Computed values

Fe2CoPtNi2 (space group P4mm), -0.8% biaxial strain in the (110) plane | DFT-r2SCAN | ε⊥ (normal to the (110) plane) 1.212 %